Simulation summary

C7H5MgNO5 (space group P21/c)
functional: r²SCAN+rVV10
field gradient Vzz (N): -8.74 ×10²¹ V/m²
field gradient's asymmetry (N): 0.26
quadrupole coupling size (N): 4.32 MHz
highest NQR line (N): 3.52 MHz
field gradient Vzz (Mg): -0.43 ×10²¹ V/m²
field gradient's asymmetry (Mg): 0.66

UO3 (space group P212121)
functional: r²SCAN
formation energy: -3.22 eV per atom
measured: UO3 (orthorhombic): formation enthalpy -1223.8 kJ/mol (298 K)